## GaIn4P3Sb2 in R3m, biaxially strained by +1.6% in the (11-20) plane, cell otherwise fixed
GGA-PBEsol results
minimum optical phonon frequency ω_min at the Γ point (imaginary modes negative): 27.64 cm-1

## Ge2PbSi8Sn in P1, biaxially strained by +2.4% in the (010) plane, cell otherwise fixed
GGA-PBEsol results
minimum optical phonon frequency ω_min at the Γ point (imaginary modes negative): 57.68 cm-1

## Cu2PS4 in I-42m, under biaxial strain of +2.4% in the (001) plane
r²SCAN results
minimum optical phonon frequency ω_min at the Γ point (imaginary modes negative): 85.22 cm-1

## O6SbScSr2 in I4/m, under biaxial strain of +1.6% in the (110) plane
r²SCAN results
minimum optical phonon frequency ω_min at the Γ point (imaginary modes negative): -41.31 cm-1
mean high-frequency relative permittivity: 3.911
directionally averaged long-wavelength refractive index: 1.978

## Be2MgS4Zn in P-42m
SevenNet-0 (machine-learned potential) results
minimum optical phonon frequency ω_min at the Γ point (imaginary modes negative): 109.9 cm-1

## As3CuTi2 in P-4m2, using the CuHf2As3 cell parameters
GGA-PBEsol results
minimum optical phonon frequency ω_min at the Γ point (imaginary modes negative): 66.35 cm-1

## As2BaTl2 in R-3m
MACE-MPA-0 (machine-learned potential) results
minimum optical phonon frequency ω_min at the Γ point (imaginary modes negative): 30.72 cm-1

## Ca2Ni2Rh in Immm
GGA-PBEsol results
minimum optical phonon frequency ω_min at the Γ point (imaginary modes negative): 116.7 cm-1
λ: 0.130
electron mean free path λ (300 K): 17.35 nm

## GeS4Sn in I-4, under biaxial strain of +3% in the (100) plane
HSE results
minimum optical phonon frequency ω_min at the Γ point (imaginary modes negative): 76.74 cm-1

## PdAg4Sn in C2/m
r²SCAN results
minimum optical phonon frequency ω_min at the Γ point (imaginary modes negative): 68.18 cm-1

## Cd3HgS2Se2 in Pmm2
GGA-PBEsol results
minimum optical phonon frequency ω_min at the Γ point (imaginary modes negative): 25.91 cm-1

## γ-TiAl in P4/mmm, -3% uniaxial strain along [001]
r²SCAN results
minimum optical phonon frequency ω_min at the Γ point (imaginary modes negative): 292.2 cm-1

## LiNa2CuO2 in I4/mmm
AM05 results
minimum optical phonon frequency ω_min at the Γ point (imaginary modes negative): 166.7 cm-1

## Br2CoF2K2 in C2/m, under biaxial strain of +2% in the (001) plane
GGA-PBEsol results
minimum optical phonon frequency ω_min at the Γ point (imaginary modes negative): 61.38 cm-1

## AsGa2InP2 in I-4m2
r²SCAN results
minimum optical phonon frequency ω_min at the Γ point (imaginary modes negative): 72.60 cm-1
average lattice thermal conductivity at 300 K: 35.15 W m⁻¹ K⁻¹
lattice thermal conductivity κ⊥ (normal to c) at 300 K: 38.53 W m⁻¹ K⁻¹
κl,avg (300 K, no isotope scattering): 35.88 W m⁻¹ K⁻¹

## Al3As4GaIn2P2 in Cm, under 1 GPa
r²SCAN results
minimum optical phonon frequency ω_min at the Γ point (imaginary modes negative): 40.84 cm-1